Compound & Space group & System & Method & Remark & Result \\
\hline
intermetallic Au$_3$In & - & (001)-oriented film, film thickness ~10 Å & PBEsol & doubtful & electronic DOS in a window of about ±0.2 eV centered on the Fermi energy 0.365 states/eV per atom \\
trigonal intermetallic Pd$_2$AuCuSn$_4$ & P$\bar{3}$m1 & (10$\bar{1}$0)-oriented surface, 10.7 Å slab & r2SCAN & - & electronic DOS in a window of about ±0.2 eV centered on the Fermi energy 0.481 states/eV per atom \\
bct Sn & I4/mmm & - & HSE06 & - & electronic DOS in a window of about ±0.2 eV centered on the Fermi energy 0.487 states/eV per atom; average electron speed at the Fermi level 16.57 10⁵ m/s \\
intermetallic Ti$_2$MoMn$_3$ & - & (110)-oriented film, film thickness ~8 Å & PBEsol & - & electronic DOS in a window of about ±0.2 eV centered on the Fermi energy 0.999 states/eV per atom; degree of spin polarisation around E$_F$ -22.66 %; largest local magnetic moment (spin contribution) 1.862 μB \\
Nb2WSi2 & P4/mbm & (100) surface, 9.8 Å film & MS-PBEl & - & electronic DOS in a window of about ±0.2 eV centered on the Fermi energy 0.517 states/eV per atom \\
BaCu2Al & Pmmn & (010) surface, 13.9 Å film & TM & doubtful & electronic DOS in a window of about ±0.2 eV centered on the Fermi energy 0.600 states/eV per atom \\
trigonal scandium hafnium nitride (ScHfN) & P3m1 & (11$\bar{2}$0)-oriented surface, 4.8 Å slab & optB88-vdW & - & electronic DOS in a window of about ±0.2 eV centered on the Fermi energy 1.173 states/eV per atom \\
AgCu6 & Immm & (100) surface, 6.6 Å film & HISS & doubtful & electronic DOS in a window of about ±0.2 eV centered on the Fermi energy 0.195 states/eV per atom \\